DFT results

Zn on one Ti site 0.2 Å below the TiN(100) surface | rev-vdW-DF2 (remark: run without spin, though it may be magnetic) | height of Zn above the clean surface's top atoms 0.13 Å | displacement of Zn from the lattice site 0.30 Å | distance from Zn to the nearest N 2.17 Å | Bader charge of Zn 1.07 e | largest displacement of a host atom 0.06 Å